DFT results

Calculations on Na2CuBr3 in P-3m1, No. 164 with PBE+D3(BJ) (remark: doubtful: the cell is unstable against strain in DFT) yield an incompressibility of 33 GPa.

With DFT-LDA, we obtain for CsCl-type ScAg an incompressibility of 102 GPa.

With r2SCAN meta-GGA, we obtain for TiGe in F-43m (on the lattice of PbGe) an incompressibility of 18 GPa.

Calculations on Fe2Co2PdNi in P4/mmm, No. 123 with EAM (force field) yield an incompressibility of 167 GPa.